Computed values

CuH adsorbed on Al/Cu-terminated η2-CuAl(001) (axes b < c < a) was studied in rev-vdW-DF2 (remark: this method missed its lab check), where its formation energy (against Cu(s) and H2(g)) equals -0.18 eV.